DFT results

Formula	Case	Theory	Remark	Energy relative to the monoclinic phase [meV per formula unit]
antipolar Pbca phase of ZrO2 with Al and Mo substituted on 12.5% and 6.25% of the cation sites, respectively	stress-free, Zr26Al4Mo2O64 SQS supercell, one configuration	LDA	not checked against measurements; the monoclinic phase is strongly distorted	71.5